{"compound": "Ge2Sc2Te5", "space_group": "P-3m1", "method": "PET-OMat-S (machine-learned potential)", "remark": "doubtful: it includes the strain energy of another functional's geometry", "enthalpy of formation [eV per atom]": -0.66}